DFT-r2SCAN predicts that the niobium carbide Nb3C [Cmcm] has a density of 8.338 g/cm³, a mean distance to the nearest neighbour of 2.399 Å, a lattice constant a of 3.257 Å, a lattice constant b of 9.406 Å, a lattice constant c of 7.560 Å and a mean distance from the Nb site to its first shell of neighbours of 2.772 Å.
DFT-HSE06 gives the magnesium molybdenum nitride MgMoN2 [P63/mmc] a theoretical band gap of 1.24 eV.